Calculated properties

Calculations on galena (PbS) (Fm-3m) (+3.6% biaxial strain in the (001) plane) with PET-MAD-S 1.6 (machine-learned potential) yield a strain energy of 27.66 meV per atom and an average of the two in-plane principal stresses (tension taken as positive) of 4.177 GPa.